First-principles data

compound, symmetry, functional, remark, enthalpy of mixing ΔH_mix from the Cmmm end members TiRh3In2 and HfRh3In2 [meV/atom]
HfTiRh6In4, #38, BLYP, doubtful: it includes the strain energy of another functional's geometry, 4.096